Computed values

r²SCAN+rVV10 run on tetragonal MgRb2GeTe4 (I-42m, #121) finished: shear modulus = 12 GPa, E = 30 GPa
DFT (r2SCAN) run on hexagonal Mn3Hf2Ge (P63/mmc, #194) finished: mass density = 10.23 g cm⁻³, decomposition energy (negative if stable) = 50 meV/atom, atomisation energy per atom = 4.74 eV per atom, total DOS at the Fermi energy = 0.47 per eV per atom
r²SCAN+D4 run on orthorhombic Sb4Se3 (Pnma, #62) finished: shear modulus = 6 GPa, E = 15 GPa
DFT (r2SCAN) run on tetragonal AlSrGeF (P4/nmm, #129) (remark: without scattering by electrons; metallic, and in good metals electrons carry most of the heat; the lattice part leaves out scattering by electrons, so may be too high) finished: lattice thermal conductivity along the a axis at 300 K from the Boltzmann transport equation with r2SCAN = 8.09 W/mK, BTE-calculated b-direction phonon thermal conductivity κ_ph at 300 K in r2SCAN = 8.09 W/mK, c-axis phonon thermal conductivity κ_ph at T = 300 K (Boltzmann transport equation, r²SCAN meta-GGA) = 3.39 W/mK, Tr(κ_L)/3 of the isotopically pure material at 300 K (BTE, r2SCAN functional) = 6.62 W/mK, lattice contribution to the thermal conductivity at 300 K, maximized over direction (Boltzmann equation, r2SCAN functional) = 8.09 W/mK
DFT (r2SCAN) run on monoclinic GaZnCuTe3 (Cm, #8) finished: bulk modulus B = 52 GPa
r²SCAN+rVV10 run on Ba2La2Se5 (Cmcm) finished: volume per atom = 33.5 Å^3/atom
DFT (r2SCAN) run on Pd6Au3In (P21/m) finished: mass density = 13.83 g cm⁻³, decomposition energy (negative if stable) = 24 meV/atom, atomisation energy per atom = 3.97 eV per atom, total DOS at the Fermi energy = 0.50 per eV per atom
r²SCAN's bands fitted to HSE06's (with spin-orbit coupling) run on orthorhombic InBiS3 (Pnma, #62), temperature: 600, bands: hse06, carriers: holes, doping: 19 finished: electronic band gap used (HSE06 hybrid functional, spin-orbit effects included) = 1.83 eV
DFT (r2SCAN) run on (111)-oriented orthorhombic In4IrCa surface (Pmma, #51) finished: surface energy per unit area = 0.95 J/m^2
DFT (r2SCAN) run on MgMnTe2 (P-4m2) finished: largest local moment = 4.39 μB, magnetisation μ_0M = 0.00 T, magnetic energy difference ΔE = E_other − E_FM (lowest-energy other order) = -53 meV per magnetic atom
DFT (r2SCAN) run on Ca2TiO4 (Pbam) finished: magnetic moment = 0.00 μB/atom
DFT (r2SCAN) run on (101)-oriented stannite GaZn2CuSe4 surface finished: surface energy per unit area = 0.52 J/m^2
DFT (r2SCAN) run on cubic RhFe7 (Im-3m, #229) finished: calculated band gap = 0.00 eV
Boltzmann equation in r²SCAN, with Cd's mass set to 24.3 run on rhombohedral Ga10CdO16 (R3m, #160), temperature: 300, grain: 20, mass of: Cd, mass: 24.3 finished: directionally averaged κ_L at 300 K from the r2SCAN phonon BTE with one element's mass altered = 7.92 W/mK, r2SCAN Boltzmann-transport lattice thermal conductivity κ_l along the best-conducting direction at 300 K after mass substitution on one element = 9.02 W/mK, κ_lat along the lowest-conductivity axis (T = 300 K, BTE, r²SCAN, mass of one atomic species changed) = 7.37 W/mK, ratio of maximum to minimum directional lattice thermal conductivity at 300 K from the Boltzmann transport equation with r2SCAN and an altered atomic mass for one element = 1.22, orientationally averaged lattice thermal conductivity κ_l at 300 K with monoisotopic elements and mass substitution on one species (Peierls–Boltzmann equation, r2SCAN) = 7.96 W/mK, mean fractional linewidth ⟨Γ/ω⟩ at T = 300 K from the phonon BTE (r2SCAN, one element assigned a different mass) = 2.10 %
DFT (r2SCAN) run on cubic Mg3N2 (Ia-3, #206) finished: shear modulus = 86 GPa, E = 207 GPa
DFT-PBEsol run on rhombohedral Ni2Li2Si (R-3m, #166) finished: shear modulus = 66 GPa, E = 157 GPa